Calculated properties

[r2SCAN+rVV10] Mo at the coincidence interface of Rh(111) with two sheets of graphene, one solute atom per 0.81 nm², matched at 13:16 surface cells, rotated by 13.9°, graphene strained by -1.6% and -1.6% (remark: not checked against measurements; an idealized interface, with no sites tried inside the graphene; the host has moments that may be an artifact): fracture-surface segregation energy of a solute in Rh, from a bulk substitutional site to the Rh fracture surface, negative if bound = -0.37 eV